Computed values

Task: estimate the PBEsol result for lithium gallium oxide (P4_12_12, tetragonal).
Answer: ΔHf -2.09 eV/atom

Q: What does r²SCAN+rVV10 give for a (001)-oriented NiCu4 surface (C2/m, monoclinic) (16.3 Å film)?
A: The WF is 4.47 eV.

Task: estimate the PBE+D3 result for the (11-20) surface of NaLuS2 (R-3m) (7.6 Å film) (remark: doubtful: it includes the strain energy of another functional's geometry).
Answer: E_surf 1.14 J/m2

Q: What does PBE give for the (001) surface of MgGeO3 (C2/m) (22.9 Å film)?
A: The electron affinity (EA) is 4.81 eV.